First-principles data

r2SCAN predicts that BrCdCl2I3IrRb (space group P1) has a highest zone-centre vibration of the computed cell of 307.8 cm⁻¹ and an energy of mixing from RbCdIrBr4Cl2 and RbCdIrI4Cl2 in the C2 structure of -0.762 meV/atom.
HSE06+D3 predicts that AlBr4Cl2Lu (space group C2) has a highest zone-centre vibration of the computed cell of 349.5 cm⁻¹ and an energy of mixing from LuAlCl6 and LuAlBr6 in the C2 structure of 1.285 meV/atom.
r2SCAN gives ordered PtAl0.75Ga0.25Ge (space group P-43m) a highest zone-centre vibration of the computed cell of 270.1 cm⁻¹ and an energy of mixing from PtGaGe and PtAlGe in the F-43m structure of -0.966 meV/atom.
PBEsol predicts that rhombohedral Sb (space group R-3m) has a highest zone-centre vibration of the computed cell of 144.3 cm⁻¹.
PBEsol predicts that zinc-blende aluminum nitride has a highest zone-centre vibration of the computed cell of 716.2 cm⁻¹.
PET-MAD-S 1.6 (machine-learned potential) gives ordered Sc2In0.5Ga0.5 (space group Amm2) a highest zone-centre vibration of the computed cell of 251.1 cm⁻¹.
r2SCAN+D3(BJ) gives BaNbO6Sb (space group Cm) a highest zone-centre vibration of the computed cell of 841.4 cm⁻¹ and an energy of mixing from BaNb2O6 and BaSb2O6 in the C2/m structure of 22.29 meV/atom.
HSE06 gives ordered Cs0.5Rb0.5CN (space group Pmm2) a highest zone-centre vibration of the computed cell of 2177 cm⁻¹.
PET-OMat-S (machine-learned potential) gives Nb3Al (triniobium aluminide) (space group P4/mmm) a highest zone-centre vibration of the computed cell of 291.5 cm⁻¹.
r2SCAN predicts that Cs4Cu2AuAg (space group Pmm2) has a highest zone-centre vibration of the computed cell of 213.2 cm⁻¹.
r2SCAN gives ordered Si0.75Ge0.25O2 (space group P1) a highest zone-centre vibration of the computed cell of 1175 cm⁻¹ and an energy of mixing from GeO2 and SiO2 in the Ama2 structure of 6.366 meV/atom.
r2SCAN gives ordered In0.5Ga0.5VO4 (space group C2/m) a highest zone-centre vibration of the computed cell of 961.5 cm⁻¹ and an energy of mixing from InVO4 and GaVO4 in the Cmcm structure of -1.058 meV/atom.
MACE-MPA-0 (machine-learned potential) predicts that B2 ScRu (space group Pm-3m) has a highest zone-centre vibration of the computed cell of 223.0 cm⁻¹.
HSE06 gives ordered Mg0.5Hg0.5Si0.5Ge0.5P2 (space group I-4) a highest zone-centre vibration of the computed cell of 480.6 cm⁻¹ and an energy of mixing from MgHgSi2P4 and MgHgGe2P4 in the I-4 structure of -0.113 meV/atom.
HSE06 gives Ag2Br3ClCsTl (space group P1) a highest zone-centre vibration of the computed cell of 269.0 cm⁻¹.
PBEsol gives Ca2LaNbO6 (space group I4/m) a highest zone-centre vibration of the computed cell of 797.0 cm⁻¹.
HSE06+D3(BJ) gives BiF2Se2Y (space group Pm) a highest zone-centre vibration of the computed cell of 380.5 cm⁻¹ and an energy of mixing from BiSeF and YSeF in the P3m1 structure of -13.75 meV/atom.
HSE12s gives In2SSe2 (space group Cm) a highest zone-centre vibration of the computed cell of 357.9 cm⁻¹.
HSE06 predicts that As2Cu3KRb2 (space group R-3m) has a highest zone-centre vibration of the computed cell of 279.1 cm⁻¹.
GFN1-xTB (tight binding) predicts that Bi2Se2Te (space group C2/m) has a highest zone-centre vibration of the computed cell of 195.3 cm⁻¹ and an energy of mixing from Bi2Te3 and Bi2Se3 in the R-3m structure of -7.388 meV/atom.
r2SCAN predicts that BaCd2O3 (space group Immm) has a highest zone-centre vibration of the computed cell of 526.5 cm⁻¹.
LDA gives Zn2Cd2SSeTe2 (space group Fmm2) a highest zone-centre vibration of the computed cell of 281.7 cm⁻¹.
r2SCAN gives ordered In0.25Ga0.75N (space group Pm) a highest zone-centre vibration of the computed cell of 704.1 cm⁻¹.
AM05 predicts that LiAlTe2 (space group I-42d) has a highest zone-centre vibration of the computed cell of 329.9 cm⁻¹.